Simulation summary

Calculations on orthorhombic AlAg2S3 (space group Imm2) with DFT-r2SCAN yield an electric field gradient (EFG) Vzz at silver nuclei of 4.09 ×10²¹ V/m², an EFG asymmetry parameter η at the Ag site of 0.46, an electric field gradient (EFG) Vzz at aluminum nuclei of -0.84 ×10²¹ V/m², an EFG asymmetry parameter η at the Al site of 0.31, a magnitude of CQ(Al) of 2.98 MHz and a highest-frequency Al NQR line of 0.878 MHz.
Calculations on rhombohedral U3ScCs2O12 (space group R-3m) with DFT-r2SCAN yield an electric field gradient (EFG) Vzz at cesium nuclei of 0.83 ×10²¹ V/m², an EFG asymmetry parameter η at the Cs site of 0.00, a magnitude of CQ(Cs) of 0.069 MHz, a highest-frequency Cs NQR line of 0.015 MHz, an electric field gradient (EFG) Vzz at scandium nuclei of 1.01 ×10²¹ V/m² and an EFG asymmetry parameter η at the Sc site of 0.00.
Calculations on cubic Sn12CaNa10 (space group I-43m) with DFT-r2SCAN yield an electric field gradient (EFG) Vzz at calcium nuclei of 0.00 ×10²¹ V/m², an electric field gradient (EFG) Vzz at tin nuclei of -8.39 ×10²¹ V/m² and an EFG asymmetry parameter η at the Sn site of 0.76.
With DFT-r2SCAN, we obtain for InHf2(PO4)3 (space group R-3c) an electric field gradient (EFG) Vzz at indium nuclei of -4.73 ×10²¹ V/m², an EFG asymmetry parameter η at the In site of 0.00, a magnitude of CQ(In) of 88.4 MHz, a highest-frequency In NQR line of 14.7 MHz, an electric field gradient (EFG) Vzz at hafnium nuclei of -5.35 ×10²¹ V/m² and an EFG asymmetry parameter η at the Hf site of 0.00.
With DFT-r2SCAN, we obtain for hexagonal Al3CrY3Ge2 (space group P-62m) an electric field gradient (EFG) Vzz at aluminum nuclei of -2.63 ×10²¹ V/m², an EFG asymmetry parameter η at the Al site of 0.41, a magnitude of CQ(Al) of 9.31 MHz, a highest-frequency Al NQR line of 2.71 MHz, an electric field gradient (EFG) Vzz at germanium nuclei of -8.03 ×10²¹ V/m² and an EFG asymmetry parameter η at the Ge site of 0.00.
Calculations on hexagonal GaPtU (space group P-62m) with DFT-r2SCAN yield an electric field gradient (EFG) Vzz at gallium nuclei of -3.83 ×10²¹ V/m², an EFG asymmetry parameter η at the Ga site of 0.75, a magnitude of CQ(Ga) of 15.8 MHz and a highest-frequency Ga NQR line of 8.61 MHz.
With DFT-r2SCAN, we obtain for Th2Rh5Ge2 (space group P4/mmm) an electric field gradient (EFG) Vzz at germanium nuclei of 7.23 ×10²¹ V/m², an EFG asymmetry parameter η at the Ge site of 0.00, a magnitude of CQ(Ge) of 34.3 MHz and a highest-frequency Ge NQR line of 5.71 MHz.
Calculations on monoclinic PuSrNa2Br8 (space group P2/m) with r²SCAN+U yield an electric field gradient (EFG) Vzz at sodium nuclei of 0.59 ×10²¹ V/m², an EFG asymmetry parameter η at the Na site of 0.17, a magnitude of CQ(Na) of 1.49 MHz, a highest-frequency Na NQR line of 0.749 MHz, an electric field gradient (EFG) Vzz at strontium nuclei of -7.72 ×10²¹ V/m² and an EFG asymmetry parameter η at the Sr site of 0.58.
With r²SCAN+rVV10, we obtain for triclinic C26H20MnN10O4S2 (space group P-1) an electric field gradient (EFG) Vzz at manganese nuclei of -4.86 ×10²¹ V/m², an EFG asymmetry parameter η at the Mn site of 0.20, a magnitude of CQ(Mn) of 38.8 MHz, a highest-frequency Mn NQR line of 11.5 MHz, an electric field gradient (EFG) Vzz at sulfur nuclei of 20.3 ×10²¹ V/m² and an EFG asymmetry parameter η at the S site of 0.01.
With DFT-r2SCAN, we obtain for tetragonal BiAg2Y5 (space group I4/mcm) an electric field gradient (EFG) Vzz at silver nuclei of 4.56 ×10²¹ V/m², an EFG asymmetry parameter η at the Ag site of 0.58, an electric field gradient (EFG) Vzz at bismuth nuclei of -11.5 ×10²¹ V/m², an EFG asymmetry parameter η at the Bi site of 0.00, a magnitude of CQ(Bi) of 118 MHz and a highest-frequency Bi NQR line of 19.6 MHz.
With DFT-r2SCAN, we obtain for orthorhombic Ga2InAg3 (space group Pmmn) an electric field gradient (EFG) Vzz at indium nuclei of -11.2 ×10²¹ V/m², an EFG asymmetry parameter η at the In site of 0.33, a magnitude of CQ(In) of 209 MHz, a highest-frequency In NQR line of 34.6 MHz, an electric field gradient (EFG) Vzz at gallium nuclei of -5.10 ×10²¹ V/m² and an EFG asymmetry parameter η at the Ga site of 0.69.
Calculations on Y4RhCu3 (space group Pmm2) with DFT-r2SCAN yield an electric field gradient (EFG) Vzz at rhodium nuclei of -5.90 ×10²¹ V/m² and an EFG asymmetry parameter η at the Rh site of 0.24.
With DFT-r2SCAN, we obtain for orthorhombic In5La6Ca (space group Immm) an electric field gradient (EFG) Vzz at calcium nuclei of 1.07 ×10²¹ V/m², an EFG asymmetry parameter η at the Ca site of 0.65, a magnitude of CQ(Ca) of 1.05 MHz and a highest-frequency Ca NQR line of 0.215 MHz.
Calculations on SrY2S4 (space group Cmcm) with r²SCAN+rVV10 yield an electric field gradient (EFG) Vzz at strontium nuclei of 5.64 ×10²¹ V/m², an EFG asymmetry parameter η at the Sr site of 0.29, a magnitude of CQ(Sr) of 41.6 MHz, a highest-frequency Sr NQR line of 6.88 MHz, an electric field gradient (EFG) Vzz at yttrium nuclei of -4.47 ×10²¹ V/m² and an EFG asymmetry parameter η at the Y site of 0.35.
Calculations on orthorhombic NbMg2AcN4 (space group Pmn2_1) with DFT-r2SCAN yield an electric field gradient (EFG) Vzz at magnesium nuclei of 0.89 ×10²¹ V/m², an EFG asymmetry parameter η at the Mg site of 0.57, a magnitude of CQ(Mg) of 4.29 MHz, a highest-frequency Mg NQR line of 1.22 MHz, an electric field gradient (EFG) Vzz at actinium nuclei of 23.3 ×10²¹ V/m² and an EFG asymmetry parameter η at the Ac site of 0.26.
Calculations on rhombohedral VBi6O12 (space group R-3) with DFT-r2SCAN yield an electric field gradient (EFG) Vzz at bismuth nuclei of -21.3 ×10²¹ V/m², an EFG asymmetry parameter η at the Bi site of 0.67, a magnitude of CQ(Bi) of 217 MHz, a highest-frequency Bi NQR line of 34.9 MHz, an electric field gradient (EFG) Vzz at vanadium nuclei of 0.34 ×10²¹ V/m² and an EFG asymmetry parameter η at the V site of 0.00.